| compound | symmetry | case | theory | remark | surface energy γ [J/m2] |
|---|---|---|---|---|---|
| (100) YPt₃As surface | I4mm, No. 107 | 4.0 Å film | LDA | doubtful: it includes the strain energy of another functional's geometry | 1.58 |
| (010) TaRhP surface | Pnma, No. 62 | 7.5 Å film | r2SCAN | - | 2.24 |
| Y3Ni2Si2 | Immm | (010) surface, 4.1 Å film | MACE-MPA-0 (machine-learned potential) | - | 1.31 |
| (112̄0) MgCdZn₂Te₄ surface | R3m, No. 160 | 11.0 Å film | PBEsol | - | 0.30 |